Calculated properties

## UNi4Al (F-43m), neutral U-on-Ni antisite, 24-atom cell, from the pure elements
r2SCAN results
defect formation energy: 1.49 eV

## Mg3AgIn (Pm-3m, no. 221), neutral Ag-site vacancy (V(Ag)), 30-atom supercell, elemental reference states
PET-OMAD-S (machine-learned potential) results
defect formation energy: 0.81 eV

## Lu2ZnO4 (C2/m, no. 12), neutral interstitial Lu (Lu(i)), 28-atom supercell, elemental reference states
PBEsol results
defect formation energy: -0.94 eV

## ordered InTe0.5Se0.5 (P3m1, no. 156), neutral Se-site vacancy (V(Se)) (site 2 of 2), 32-atom supercell, elemental reference states
r2SCAN+D3(BJ) results
defect formation energy: 3.04 eV

## ordered Sn0.4Si0.1Ge0.5 (Cm, no. 8), neutral Sn-site vacancy (V(Sn)) (site 3 of 4), 30-atom supercell, elemental reference states
SevenNet-0 (machine-learned potential) results
defect formation energy: 0.72 eV

## ordered Hf0.8Ti0.2S2 (P-3m1, no. 164), neutral interstitial S (S(i)), 45-atom supercell, elemental reference states
rVV10 results
defect formation energy: 1.39 eV

## TaW5 (C2/m), neutral W vacancy (site 3 of 3), 36-atom cell, Ta-rich
r2SCAN results
defect formation energy: 4.17 eV

## TaVW4Mo2 (P-4m2, no. 115), neutral Ta-on-vanadium antisite defect (Ta(V)), 32-atom supercell, elemental reference states
HSE06 results
remark: doubtful: it includes the strain energy of another functional's geometry
defect formation energy: -0.11 eV